Simulation summary

Task: estimate the r2SCAN result for SrNi₂Sn₂ (space group C2/m, No. 12).
Answer: plasma frequency 4.28 eV, rms Fermi velocity 5.32 ×10⁵ m/s, resistivity times mean free path 15.4 ×10⁻¹⁶ Ω m², lowest plasma frequency 4.07 eV, highest plasma frequency 4.42 eV and resistivity times mean free path along best axis 13.7 ×10⁻¹⁶ Ω m²

Q: What does r2SCAN give for TaNiIr (space group C2/m, No. 12)?
A: The plasma frequency is 3.19 eV, the rms Fermi velocity is 3.29 ×10⁵ m/s, the resistivity times mean free path is 17.1 ×10⁻¹⁶ Ω m², the lowest plasma frequency is 2.95 eV, the highest plasma frequency is 3.45 eV and the resistivity times mean free path along best axis is 15.1 ×10⁻¹⁶ Ω m².

Q: What does r2SCAN give for Hf₅N₂ (space group C2/c, No. 15)?
A: The plasma frequency is 2.22 eV, the rms Fermi velocity is 2.31 ×10⁵ m/s, the resistivity times mean free path is 25.0 ×10⁻¹⁶ Ω m², the lowest plasma frequency is 2.12 eV, the highest plasma frequency is 2.35 eV and the resistivity times mean free path along best axis is 22.1 ×10⁻¹⁶ Ω m².

Task: estimate the r2SCAN result for ordered Hf₁.₅Zr₀.₅Ge (space group Fmm2, No. 42).
Answer: plasma frequency 3.63 eV, rms Fermi velocity 4.81 ×10⁵ m/s, resistivity times mean free path 19.6 ×10⁻¹⁶ Ω m², lowest plasma frequency 2.81 eV, highest plasma frequency 4.85 eV and resistivity times mean free path along best axis 11.5 ×10⁻¹⁶ Ω m²

Q: What does r²SCAN+rVV10 give for Cs₄LiCa₃Br₁₂ (space group Im3̄m, No. 229)?
A: The plasma frequency is 0.74 eV, the rms Fermi velocity is 1.03 ×10⁵ m/s, the resistivity times mean free path is 97.4 ×10⁻¹⁶ Ω m² and the spin polarisation of current is -83 %.

Q: What does r2SCAN give for HfPdSi (space group P2₁/m, No. 11)?
A: The plasma frequency is 1.85 eV, the rms Fermi velocity is 2.96 ×10⁵ m/s, the resistivity times mean free path is 45.8 ×10⁻¹⁶ Ω m², the lowest plasma frequency is 1.41 eV, the highest plasma frequency is 2.42 eV and the resistivity times mean free path along best axis is 29.8 ×10⁻¹⁶ Ω m².

Q: What does r2SCAN give for VW₃Cr₂B₄ (space group Amm2, No. 38)?
A: The plasma frequency is 4.57 eV, the rms Fermi velocity is 4.37 ×10⁵ m/s, the resistivity times mean free path is 11.3 ×10⁻¹⁶ Ω m², the lowest plasma frequency is 3.94 eV, the highest plasma frequency is 4.86 eV and the resistivity times mean free path along best axis is 10.3 ×10⁻¹⁶ Ω m².

Q: What does r2SCAN give for La₃Mn₂Si₂N₃ (space group I4/mmm, No. 139)?
A: The plasma frequency is 1.31 eV, the rms Fermi velocity is 2.39 ×10⁵ m/s, the resistivity times mean free path is 79.2 ×10⁻¹⁶ Ω m², the lowest plasma frequency is 0.69 eV, the highest plasma frequency is 1.53 eV and the resistivity times mean free path along best axis is 58.9 ×10⁻¹⁶ Ω m².